Computed values

formula & space group & system & theory & remark & result \\
\hline
ordered Mg$_{0.25}$Cd$_{0.75}$Te & Amm2 & - & PET-OMat-S (machine-learned potential) & - & ΔE relative to the I-42m configuration 0.414 meV/atom \\
SiSe2 & P-3m1 & +2.25% biaxial strain in the (0001) plane, other dimensions held & r2SCAN+rVV10 & - & m$_e$* 0.33 m0 \\
Hg$_2$Pb$_3$SnS$_6$ & P3m1 & - & GGA-PBEsol & - & density 7.871 g/cm^3; average nearest-neighbor distance ⟨d$_{NN}$⟩ 2.843 Å; lattice parameter a 4.064 Å; c-axis lattice parameter 19.68 Å; ⟨d⟩ from the Hg site to its 6 NNs 2.782 Å \\
GeSSe & I2$_1$2$_1$2$_1$ & - & GGA-PBEsol & - & calculated E$_g$ (direct) 1.755 eV \\
Sr$_2$La$_2$ZnW$_2$O$_{12}$ & R-3 & - & GGA-PBEsol & - & formation energy from the elements -2.82 eV per atom \\
Na$_2$ZnSnSe$_4$ & I-42m & P = 1 GPa & WC & - & m$_h$* (harmonic average over directions) 0.557 m0 \\
Hf$_2$TaS$_2$Se$_4$ & P3m1 & - & DFT-LDA & - & near-Fermi-level density of states (DOS, window half-width ≈ 0.2 eV) 0.313 states/eV per atom \\
MoNiCuAl & P4mm & - & r2SCAN+rVV10 & doubtful: it includes the strain energy of another functional's geometry & formation energy from the elements -0.17 eV per atom \\
Sn5SSe3Te & I4mm & at 1.5 GPa & r²SCAN & - & mean atomic volume 27.3 Å3/atom \\
Pd3IrGe4 & C2/m & - & MACE-MPA-0 (machine-learned potential) & - & mean atomic volume 16.6 Å3/atom \\
C$_5$H$_5$ClIN & P2$_1$/m & under uniaxial strain of -1.5% in the [001] direction & rVV10 & - & strain energy E$_s$ 0.160 meV/atom; uniaxial stress σ (positive in tension) -0.249 GPa \\
InGaAl2O6 & Cm & - & GGA-PBEsol & without LO-TO splitting & maximum zone-center phonon frequency (no LO-TO splitting) 818 1/cm \\
Hf2RhZn3 & P4mm & - & PET-MAD-S 1.6 (machine-learned potential) & - & formation energy from the elements -0.35 eV per atom \\
Mn$_2$CoZnC & P4/mmm & - & GGA-PBEsol & - & net spin moment 0.98 μ_B/atom \\
ScInGaCrO$_6$ & R3 & - & r2SCAN+rVV10 & - & net spin moment 0.30 μ_B/atom \\
C$_{10}$H$_{24}$P$_2$O$_4$ & C2/m & under uniaxial strain of -2% in the [001] direction & r2SCAN+D3(BJ) & - & m$_e$* 2.13 m0 \\